Simulation summary

Crystal, Symmetry, System, Method, Remark, Result
Na2CaPbCl6, "R3, rhombohedral", "Br dopant on a Cl site (BrCl) (site 2 of 2), 1 out of 18", SOGGA11, doubtful: it includes the strain energy of another functional's geometry, substitution energy 0.39 eV
Pt3Sn2, "Cmcm, orthorhombic", "neutral Pt vacancy (VPt) (9-fold site), 30-site supercell", r2SCAN meta-GGA, -, mean outward displacement of first-shell atoms from the defect site -0.053 Å; maximum change in position of a host atom 0.122 Å
Sr3Ca5, R-3m, "(11-20) surface, 4.0 Å film", r2SCAN meta-GGA, -, average distance from each atom to its closest neighbor 3.889 Å; film thickness t from the outermost nuclear positions 2.806 Å; closest atom–atom distance 3.703 Å
CaScPt2Ga2, "P-3m1, trigonal", "Mg dopant on a Sc site (MgSc), 1 out of 6", r2SCAN meta-GGA, -, substitution energy 1.14 eV